[r2SCAN meta-GGA] AcAs₂ClO₆ (space group No. 15): main component V_zz of the EFG tensor at Ac = -31.9 ×10²¹ V/m², asymmetry parameter of the electric field gradient at Ac = 0.32, main component V_zz of the EFG tensor at As = -17.0 ×10²¹ V/m², asymmetry parameter of the electric field gradient at As = 0.55, magnitude of the As quadrupole coupling constant = 128 MHz, highest As NQR frequency = 66.9 MHz
[r2SCAN meta-GGA] MgSnO3 (space group R3c): rigidity modulus = 98.9 GPa, Young's modulus = 250 GPa, Poisson's ratio (μ) = 0.26, mass per unit volume = 5.70 g/cm^3, B = 175 GPa, elastic anisotropy (universal index) = 0.01
[HSE06 hybrid DFT] Ra₃SrTe₄ (space group No. 65): calculated direct gap E_g^dir = 2.50 eV, calculated E_g (with SOC) = 2.16 eV, calculated SOC-corrected minimum direct gap = 2.17 eV
[r2SCAN meta-GGA] BiRhTe (space group No. 14): ratio of absorption cross-section to particle volume for a small sphere suspended in water at wavelengths of 400 to 700 nm = 10 μm²/μm³, ratio of absorption cross-section to particle volume for a small sphere suspended in water at wavelengths of 700 to 1350 nm = 3.0 μm²/μm³
[r2SCAN meta-GGA] Ag₂PtSc₃ (space group No. 65): mean atoms-in-molecules (AIM) charge on Sc = 1.60 e, mean atoms-in-molecules (AIM) charge on Pt = -2.13 e, mean atoms-in-molecules (AIM) charge on Ag = -1.33 e
[r2SCAN meta-GGA] Ca₂HfRh₅Si₂ (space group No. 127): D(E_F) = 0.27 per eV per atom
[r²SCAN+rVV10] CaBi3Se6 (space group P21/m): mean atoms-in-molecules (AIM) charge on Ca = 1.51 e, mean atoms-in-molecules (AIM) charge on Bi = 1.14 e, mean atoms-in-molecules (AIM) charge on Se = -0.82 e
[r²SCAN+rVV10] C₇H₁₄NNaO₉P₂ (space group No. 2): closest Na–O contact distance = 2.24 angstrom
[r2SCAN meta-GGA] Mn₃Pt (space group No. 115): magnetization M = 0.00 μB/atom
[r²SCAN+rVV10] Sr2NiGa (space group R3m): bulk elastic modulus = 26 GPa
[r2SCAN meta-GGA] Al₂Pt₃Rh (space group No. 26): mean atoms-in-molecules (AIM) charge on Rh = -0.76 e, mean atoms-in-molecules (AIM) charge on Pt = -1.21 e, mean atoms-in-molecules (AIM) charge on Al = 2.20 e
[r²SCAN shifted to the HSE06 gap] Ag₃GaS₃ (space group No. 14): n (E ∥ b, λ = 589 nm) = 2.83, refractive index nearly perpendicular to (100) at a wavelength of 589 nm = 2.83, refractive index (589 nm, 9° from c) = 3.07
[r²SCAN+U] MnSc2TiO6 (space group P21/c): hydrostatic pressure coefficient of the energy gap = -41.6 meV/GPa, calculated bandgap volume deformation potential α_V = 4.86 eV, calculated dE_g^dir/d ln V = 4.78 eV, slope of ln(magnetic moment) vs. ln(volume) = 0.10, B = 117 GPa
[r2SCAN meta-GGA] bismuth titanium niobate (space group No. 4): bulk/shear modulus ratio = 1.38, P-wave velocity V_P = 4.24 km s⁻¹, speed of sound (transverse waves) = 2.57 km s⁻¹, average elastic wave velocity v_m = 2.84 km s⁻¹, θ_D = 357 K, amorphous limit of the lattice thermal conductivity = 0.93 W/m·K
[r2SCAN meta-GGA] NO₂Zr₈ (space group No. 164): Fermi-level DOS projected onto Zr 4d orbitals (per eV per Zr atom) = 0.98, Fermi-level DOS projected onto O 2p orbitals (per eV per O atom) = 0.047, Fermi-level DOS projected onto N 2p orbitals (per eV per N atom) = 0.050
[r2SCAN meta-GGA] B₂LuO₆Sc (space group No. 148): B 2p orbital occupancy per atom = 1.0, DOS-weighted average of E − E_VBM over occupied B 2p states = -4.45 eV, O 2p orbital occupancy per atom = 4.9, DOS-weighted average of E − E_VBM over occupied O 2p states = -2.70 eV